1. As dangling bond with one As, one Ga and one In back-bond near the Al2O3/As-terminated In0.5Ga0.5As(001) interface, 1.4 Å into the In0.5Ga0.5As from interface 2, the lower As-terminated (001) face of In0.5Ga0.5As against Al2O3, total charge 0, reaction: among the atoms of As-H + HCl, a step that breaks As-H, As-H and Ga-As and forms As-As and H-H: r2SCAN (remark: one path at one site in one model; not checked against measurements) E(initial) w.r.t. isolated passivated site (q = 0) + gas-phase HCl -0.79 eV, energy of the reaction end point, taking the isolated charge-neutral passivated site plus HCl(g) as zero 0.21 eV